r2SCAN + SOC run on feldspar-type SrGa2Si2O8 finished: valence spin splitting = 0.00 meV, valence spin splitting coefficient α = 0.00 eV Å, conduction spin splitting = 0.00 meV, conduction spin splitting coefficient α = 0.00 eV Å
r2SCAN + SOC run on LuAl3(BO3)4 [R32] finished: valence spin splitting = 0.00 meV, conduction spin splitting = 2 meV
r2SCAN + SOC run on KNO2 [P2_1/c, monoclinic] finished: valence spin splitting = 0.00 meV, valence spin splitting coefficient α = 0.00 eV Å, conduction spin splitting = 0.00 meV, conduction spin splitting coefficient α = 0.00 eV Å
r2SCAN + SOC run on Cs4Ga2Se5 [P-1, triclinic] finished: valence spin splitting = 0.00 meV, valence spin splitting coefficient α = 0.00 eV Å, conduction spin splitting = 0.00 meV, conduction spin splitting coefficient α = 0.00 eV Å
r2SCAN + SOC run on AcBeThN3 [P2_1/m, monoclinic] finished: valence spin splitting = 0.00 meV, valence spin splitting coefficient α = 0.00 eV Å, conduction spin splitting = 0.00 meV, conduction spin splitting coefficient α = 0.00 eV Å
r2SCAN + SOC run on YPdScSe3 [Cmcm, orthorhombic] finished: valence spin splitting = 0.00 meV, valence spin splitting coefficient α = 0.00 eV Å, conduction spin splitting = 0.00 meV, conduction spin splitting coefficient α = 0.00 eV Å
r2SCAN + SOC run on HfSnTe4 [Cmc2_1, orthorhombic] finished: valence spin splitting = 68 meV, valence spin splitting coefficient α = 0.80 eV Å, conduction spin splitting = 4 meV
r2SCAN + SOC run on CsCuBeS2 [Cmme, orthorhombic] finished: valence spin splitting = 0.00 meV, valence spin splitting coefficient α = 0.00 eV Å, conduction spin splitting = 0.00 meV, conduction spin splitting coefficient α = 0.00 eV Å
r2SCAN + SOC run on Cs2CdP2O7 [Pnma, orthorhombic] finished: valence spin splitting = 0.00 meV, valence spin splitting coefficient α = 0.00 eV Å, conduction spin splitting = 0.00 meV, conduction spin splitting coefficient α = 0.00 eV Å
r2SCAN + SOC run on GeO2N [P2/m, monoclinic] finished: valence spin splitting = 0.00 meV, valence spin splitting coefficient α = 0.00 eV Å, conduction spin splitting = 0.00 meV, conduction spin splitting coefficient α = 0.00 eV Å
r2SCAN + SOC run on C6H10N2S2 [C2/c, monoclinic] finished: valence spin splitting = 0.00 meV, valence spin splitting coefficient α = 0.00 eV Å, conduction spin splitting = 0.00 meV, conduction spin splitting coefficient α = 0.00 eV Å
r2SCAN + SOC run on C10H24Br3HgN [P-1] finished: valence spin splitting = 0.00 meV, valence spin splitting coefficient α = 0.00 eV Å, conduction spin splitting = 0.00 meV, conduction spin splitting coefficient α = 0.00 eV Å
r2SCAN + SOC run on SrO2 [C2/c, monoclinic] finished: valence spin splitting = 0.00 meV, valence spin splitting coefficient α = 0.00 eV Å, conduction spin splitting = 0.00 meV, conduction spin splitting coefficient α = 0.00 eV Å
r2SCAN + SOC run on CsRbK2Sb2O5 [Cm, monoclinic] finished: valence spin splitting = 0.00 meV, conduction spin splitting = 0.00 meV
r2SCAN + SOC run on ordered MgSn0.5Ge0.5N2 [Pmn2_1, orthorhombic] finished: valence spin splitting = 3 meV, conduction spin splitting = 0.00 meV
r2SCAN + SOC run on BaSc2Te4 [Pnma] finished: valence spin splitting = 0.00 meV, valence spin splitting coefficient α = 0.00 eV Å, conduction spin splitting = 0.00 meV, conduction spin splitting coefficient α = 0.00 eV Å